DFT results

HISS predicts that the (100) surface of Zr2TiO6 (P42/mnm) (9.5 Å film) has a computed band gap of 5.49 eV.

r2SCAN meta-GGA predicts that a (110) slab of InCuBa<sub>3</sub> (C2/m) (8.4 Å film) has a computed band gap of 0.00 eV.

GAM predicts that SnCaSr (P-62m) has a computed band gap of 0.00 eV.

HSE06 hybrid DFT predicts that the (10-11) surface of Ti4Ir2Co (R-3m) (10.9 Å film) has a computed band gap of 0.00 eV.

MS0 predicts that a (001) slab of GaZn<sub>3</sub>Sr<sub>3</sub> (P-1) (14.6 Å film) has a computed band gap of 0.00 eV.

r2SCAN meta-GGA predicts that MoNbSe<sub>4</sub> (C2/m) has a computed band gap of 0.00 eV.

DFT-LDA predicts that CaMg2Cu2 (P-1) has a computed band gap of 0.00 eV.

DFT (PBEsol) predicts that a (100) slab of AlZn<sub>2</sub>BaGe (I4mm) (13.3 Å film) has a computed band gap of 0.00 eV.

r2SCAN meta-GGA predicts that Sn<sub>2</sub>Y<sub>2</sub>La<sub>2</sub>O (I4/mmm) has a computed band gap of 0.00 eV.

HISS gives a (11-20) slab of PtBaTeO<sub>6</sub> (P312) (10.5 Å film) (remark: doubtful: the cells may differ in a second way, such as a distortion that only some of them made, so their differences needn't come from the stated change) a computed band gap of 3.30 eV.

HSEsol predicts that La<sub>8</sub>P<sub>4</sub>Se<sub>3</sub> (C2/m) has a computed band gap of 0.00 eV.

HSE06 hybrid DFT gives a (110) slab of Pt<sub>3</sub>Ru<sub>4</sub> (I4/mmm) (9.5 Å film) a computed band gap of 0.00 eV.

HISS gives the (11-20) surface of Cs3K2AuAs2 (R-3m) (8.9 Å film) a computed band gap of 0.57 eV.

r2SCAN+SOC gives MoNb<sub>4</sub>Ta<sub>4</sub> (I4/mmm) a computed band gap of 0.00 eV.

HSE06 hybrid DFT predicts that a (100) slab of Bi<sub>2</sub>ZnBa<sub>2</sub> (Cmc2<sub>1</sub>) (7.3 Å film) has a computed band gap of 0.81 eV.

r2SCAN meta-GGA predicts that Co<sub>6</sub>FeMn<sub>5</sub> (Cmmm) has a computed band gap of 0.00 eV.

BEEF-vdW gives a (100) slab of Cd<sub>4</sub>MgSe<sub>5</sub> (I-4) (14.4 Å film) a computed band gap of 0.70 eV.

HSE06 hybrid DFT gives a nanosheet of U<sub>2</sub>O<sub>4</sub>BrCl a computed band gap of 2.43 eV.

TM predicts that a (010) slab of AlIn<sub>4</sub>N<sub>5</sub> (Cm) (6.9 Å film) has a computed band gap of 0.68 eV.

HSE12 predicts that a (110) slab of SnCuScS<sub>3</sub> (Cmc2<sub>1</sub>) (3.6 Å film) has a computed band gap of 2.95 eV.

HSE06 hybrid DFT gives a (100) slab of SnAg<sub>2</sub>S<sub>2</sub>Te (Cmc2<sub>1</sub>) (12.3 Å film) a computed band gap of 1.99 eV.

HSE06 hybrid DFT gives ZnPt<sub>2</sub>TiLa (I-4m2) a computed band gap of 0.00 eV.

r2SCAN meta-GGA predicts that GaRbP (C2/m) has a computed band gap of 0.77 eV.

HSE06 hybrid DFT gives a (0001) slab of Ga<sub>3</sub>Cu<sub>3</sub>Rh (P6<sub>3</sub>/m) (10.3 Å film) a computed band gap of 0.00 eV.

TM predicts that a (101) slab of CuZr<sub>4</sub>Mg (P4/mmm) (12.1 Å film) has a computed band gap of 0.00 eV.

HSE06 hybrid DFT predicts that InSr<sub>3</sub>O (Pm-3m) has a computed band gap of 0.00 eV.

HSE12s+SOC predicts that SrPtZn (P-6m2) has a computed band gap of 0.00 eV.

DFT (PBEsol) gives the (110) surface of half-Heusler TiRhSb (F-43m) (10.7 Å film) (remark: doubtful: the gap is so narrow that the bands may be crossed or inverted) a computed band gap of 0.11 eV.

HSE06 hybrid DFT predicts that a (11-20) slab of ZnRh<sub>2</sub>Ba (R-3m) (11.1 Å film) has a computed band gap of 0.00 eV.

DFT (PBEsol) predicts that Y4CNS2 (P2/m) has a computed band gap of 0.00 eV.

HSE06 hybrid DFT predicts that a (0001)-cut slab of In<sub>3</sub>Rh<sub>2</sub> (about 11 Å thick, with Al for the outermost In) has a computed band gap of 0.00 eV.

PBEsol+D3(BJ) gives H3InNF3 (Aem2) a computed band gap of 4.20 eV.